First-principles data

Formula, Symmetry, Method, net magnetic moment μ [Bohr magnetons per atom]
BiFeTi3Sc3Sb, P-62m, PBEsol, 0.2
MnLa2MgO6, R-3, PBEsol+SOC, 0.3